alpha-gallium mononitride, (F$_{\mathrm{N}}$–Mg$_{\mathrm{Ga}}$) defect complex, charge +1, atom: Mg with 3 N at 1.99 to 2.01 Å and 1 F at 2.05 Å, part of the defect; HSE06 ΔSCF on r2SCAN geometries (remark: such values missed their lab check, which had only other elements; the frozen core may make Mg's shifts 10 to 20% too large); Mg 2p binding energy minus that of magnesium substituting for gallium in charge state -1 1.65 eV
anatase TiO2 in I41/amd, Mg on Ti's site next to a vacancy of O, charge 0, atom: Mg with 5 O at 1.96 to 2.01 Å, part of the defect; r2SCAN ΔSCF (remark: such values missed their lab check, which had only other elements; the frozen core may make Mg's shifts 10 to 20% too large); Mg 2p binding energy minus that of magnesium substituting for titanium in charge state -2 0.44 eV; initial-state contribution to the Mg 2p core-level shift relative to substitutional Mg on the Ti site in charge state -2 0.42 eV; final-state component of the Mg 2p CLS (vs. Mg_Ti with q = -2) 0.02 eV
ordered Hf$_{0.5}$Zr$_{0.5}$O$_{2}$ in Pc, No. 7, (Mg$_{\mathrm{Hf}}$–N$_{\mathrm{O}}$) defect complex, polar orthorhombic phase, Hf and Zr in alternate (001) planes, charge -1, on the O site with 2 Hf at 2.04 to 2.14 Å and 1 Zr at 2.17 Å, atom: Mg with 6 O at 1.97 to 2.45 Å and 1 N at 2.27 Å, part of the defect; PBEsol ΔSCF on r2SCAN geometries (remark: such values missed their lab check, which had only other elements; the frozen core may make Mg's shifts 10 to 20% too large); Mg 2p binding energy minus that of magnesium substituting for hafnium in charge state -2 -0.15 eV
monoclinic gallium sesquioxide, (Mg$_{\mathrm{Ga}}$–Vac$_{\mathrm{O}}$) defect complex, charge -1, on the O site with 3 Ga at 1.84 to 1.94 Å and the Ga site with 6 O at 1.94 to 2.07 Å, atom: Mg with 5 O at 1.97 to 2.09 Å, part of the defect; PBEsol ΔSCF on r2SCAN geometries (remark: such values missed their lab check, which had only other elements; the frozen core may make Mg's shifts 10 to 20% too large); Mg 2p binding energy minus that of magnesium substituting for gallium in charge state -1 0.43 eV
rock-salt magnesium monoxide, (N$_{\mathrm{O}}$–H$_{\mathrm{i}}$) defect complex, charge 0, atom: Mg with 1 H at 1.86 Å, 5 O at 2.02 to 2.16 Å and 1 N at 2.21 Å, 1.9 Å from the defect; PBEsol ΔSCF on r2SCAN geometries (remark: such values missed their lab check, which had only other elements; the frozen core may make Mg's shifts 10 to 20% too large); Mg 2p core-level shift relative to the perfect crystal -0.01 eV
beta-trisilicon tetranitride, (Mg$_{\mathrm{Si}}$–H$_{\mathrm{i}}$) defect complex, charge -1, atom: Mg with 4 N at 1.91 to 2.03 Å, part of the defect; r2SCAN ΔSCF (remark: such values missed their lab check, which had only other elements; the frozen core may make Mg's shifts 10 to 20% too large); Mg 2p binding energy minus that of magnesium substituting for silicon in charge state -2 0.93 eV; initial-state contribution to the Mg 2p core-level shift relative to substitutional Mg on the Si site in charge state -2 0.92 eV; final-state component of the Mg 2p CLS (vs. Mg_Si with q = -2) 0.01 eV
wurtzite AlN in P63mc, Mg on Al's site next to O on N's site, charge 0, atom: Mg with 3 N at 2.00 to 2.03 Å and 1 O at 2.08 Å, part of the defect; r2SCAN ΔSCF (remark: such values missed their lab check, which had only other elements; the frozen core may make Mg's shifts 10 to 20% too large); Mg 2p binding energy minus that of magnesium substituting for aluminum in charge state -1 1.19 eV; initial-state contribution to the Mg 2p core-level shift relative to substitutional Mg on the Al site in charge state -1 1.10 eV; final-state component of the Mg 2p CLS (vs. Mg_Al with q = -1) 0.09 eV
monoclinic zirconium(IV) oxide, (C$_{\mathrm{O}}$–Mg$_{\mathrm{Zr}}$) defect complex, charge +2, on the O site with 3 Zr at 2.05 to 2.16 Å, atom: Mg with 6 O at 1.96 to 2.45 Å and 1 C at 2.35 Å, part of the defect; HSE06 ΔSCF on r2SCAN geometries (remark: such values missed their lab check, which had only other elements; the frozen core may make Mg's shifts 10 to 20% too large); Mg 2p binding energy minus that of magnesium substituting for zirconium in charge state -2 0.99 eV
indium gallium zinc oxide in P2/m, No. 10, (Al$_{\mathrm{Ga}}$–Mg$_{\mathrm{Zn}}$) defect complex, Ga and Zn ordered in rows, charge 0, atom: Mg with 5 O at 1.97 to 2.20 Å, part of the defect; PBEsol ΔSCF on r2SCAN geometries (remark: such values missed their lab check, which had only other elements; the frozen core may make Mg's shifts 10 to 20% too large); Mg 2p binding energy minus that of magnesium substituting for zinc in charge state 0 0.03 eV
wurtzite ZnO in P63mc, Mg on Zn's site next to Sn on Zn's site, charge +2, atom: Mg with 4 O at 1.93 to 2.03 Å, part of the defect; HSE06 ΔSCF on r2SCAN geometries (remark: such values missed their lab check, which had only other elements; the frozen core may make Mg's shifts 10 to 20% too large); Mg 2p binding energy minus that of magnesium substituting for zinc in charge state 0 1.07 eV
cubic diamond (carbon), (Mg$_{\mathrm{C}}$–O$_{\mathrm{C}}$) defect complex, charge -2, atom: Mg with 1 O at 1.72 Å and 10 C at 1.85 to 2.58 Å, part of the defect; r2SCAN ΔSCF (remark: such values missed their lab check, which had only other elements; the frozen core may make Mg's shifts 10 to 20% too large); Mg 2p binding energy minus that of magnesium substituting for carbon in charge state -2 1.02 eV; initial-state contribution to the Mg 2p core-level shift relative to substitutional Mg on the C site in charge state -2 0.81 eV; final-state component of the Mg 2p CLS (vs. Mg_C with q = -2) 0.21 eV
alpha-Al2O3 in R-3c, F on O's site next to Mg on Al's site, charge 0, atom: Mg with 5 O at 1.93 to 2.07 Å and 1 F at 1.98 Å, part of the defect; HSE06 ΔSCF on r2SCAN geometries (remark: such values missed their lab check, which had only other elements; the frozen core may make Mg's shifts 10 to 20% too large); Mg 2p binding energy minus that of magnesium substituting for aluminum in charge state -1 0.85 eV